| Compound | Symmetry | Case | Method | Result |
|---|---|---|---|---|
| CuRhF6 | R-3 | - | WC | maximum spin magnetic moment on a single atom 0.807 Bohr magnetons |
| In2Ga4P3Sb3 | P3m1 | Al substituting for Ga (next to 3 P and 1 Sb), 25% Al | DFT-HSE06 | theoretical highest occupied to lowest unoccupied eigenvalue gap 0.000 eV |
| La2IrIn8 | P4/mmm | neutral In interstitial, 33-atom cell | SOGGA | near-Fermi-level density of states (DOS, window half-width ≈ 0.4 eV) 0.424 states/eV per atom |
| Sn₅Ge₈Si | Cm | - | DFT-PBEsol | near-Fermi-level density of states (DOS, window half-width ≈ 0.4 eV) 0.094 states/eV per atom |